DFT results

Ga$_{2}$Au$_{3}$Ca (space group #194) | DFT (r2SCAN) | N_3d(E$_{F}$) of Ca in states/(eV·Ca atom): 0.28 | N_5d(E$_{F}$) of Au in states/(eV·Au atom): 0.080 | N_4s(E$_{F}$) of Ga in states/(eV·Ga atom): 0.070 | N_4p(E$_{F}$) of Ga in states/(eV·Ga atom): 0.37
Ti5Rh4Pt (space group P4/mmm) | DFT (r2SCAN) | ω$_{p}$: 3.62 eV | Fermi-surface rms average of v$_{F}$: 3.06 ×10⁵ m/s | product of electrical resistivity ρ and carrier mean free path λ: 13.2 ×10⁻¹⁶ Ω m² | minimum plasma frequency: 3.17 eV | ω$_{p}$,max: 3.83 eV | best-axis ρλ: 11.5 ×10⁻¹⁶ Ω m²
Rh$_{4}$RuV$_{3}$ (space group #38) | DFT (r2SCAN) | EFG V$_{zz}$ (Ru): -2.48 ×10²¹ V/m² | (V$_{xx}$ − V$_{yy}$)/V$_{zz}$ at the Ru site: 0.45 | magnitude of C$_{Q}$(Ru): 27.5 MHz | highest nuclear quadrupole resonance frequency of ruthenium: 7.96 MHz
AlPd$_{7}$P$_{2}$Te$_{2}$ (space group #139) | DFT (r2SCAN) | hyperbolic window width: 0.28 eV | average imaginary part of the interband relative permittivity (800–2500 nm): 39